Simulation summary

Q: What does r2SCAN with half a core hole give for an O atom (neighbours Zn at 1.92 Å (which has 4 O), In at 2.10 Å (5 O), In at 2.11 Å (6 O)) in amorphous indium-zinc oxide (1:1 In:Zn) (sample 5, generated by quenching, no defect introduced, smeared by 1 eV, energy axis anchored to the peak position measured for ZnO) (remark: not checked against measurements; a learned potential made the glass)?
A: The absolute height of the 1st of 3 peaks in the oxygen K-edge absorption spectrum is 0.77 Mb, the O K-edge absorption cross section at the 2nd of 3 peaks is 1.01 Mb and the O K-edge absorption cross section at the 3rd of 3 peaks is 0.98 Mb.